First-principles data

Formula  Space group  Method  Heat of formation [eV atom⁻¹]
triclinic Al1 Ga1 N4 P2  P1  HSE06  -0.6
trigonal Ag1 F3 Li2  P-3m1  r²SCAN  -2.5
tetragonal Be3 Cu1  I4/mmm  r²SCAN  -0.1
RbSc3Bi2Te2  R-3m  GGA-PBEsol  -1.0
KTlC4  Immm  r2SCAN+rVV10  0.0
hexagonal Cu2 Na2 Te3 Zn1  P6_3mc  r²SCAN  -0.6
hexagonal Ir1 Si1 Th1  P-6m2  r²SCAN  -1.0
orthorhombic La1 Na1 Nb4 O12  Pmm2  r²SCAN  -3.0